Simulation summary

Q: What does PBEsol+DMFT give for GdCo3Ga2 (space group #191)?
A: The maximum PM-phase persistent d-shell moment is 0.499 μB and the max. instantaneous d moment is 1.503 μB.

Q: What does r2SCAN-L give for Nb2WB6 (space group R-3m)?
A: The density of electronic states g(E) within roughly 0.4 eV on either side of the Fermi level is 0.385 states/eV per atom.